Simulation summary

Crystal; Symmetry; Functional; Plasma energy ħω_p [eV]; rms band velocity at the Fermi level [×10⁵ m/s]; Product of resistivity and mean free path [×10⁻¹⁶ Ω m²]; Lowest plasma frequency ωp [eV]; ħω_p (max) [eV]; Best-axis ρλ [×10⁻¹⁶ Ω m²]
orthorhombic MnRhPt3; No. 63; r²SCAN; 3.96; 3.14; 11.3; 2.69; 4.58; 8.72
tetragonal NiPt4Cu; No. 123; r²SCAN; 6.78; 6.15; 7.29; 5.89; 7.18; 6.45
triclinic Ag2PbCuBr6; No. 1; r2SCAN+U+rVV10; 0.91; 1.67; 108; 0.47; 1.11; 74.3
Hf3Ti2Sb3; P63/mcm; r²SCAN; 2.27; 2.36; 24.9; 2.15; 2.49; 22.3
CaY2In9; P4/mmm; r²SCAN; 5.90; 8.49; 13.0; 5.86; 5.98; 12.8
orthorhombic Zr2RhGe; No. 26; r²SCAN; 2.61; 2.35; 20.2; 1.90; 3.11; 15.5
tetragonal SrMnNiP2; No. 119; r²SCAN; 3.45; 4.90; 21.0; 2.90; 3.70; 17.6
Hf3Zr3MnSb2; P-62m; r²SCAN; 2.08; 2.90; 34.9; 0.95; 3.34; 13.7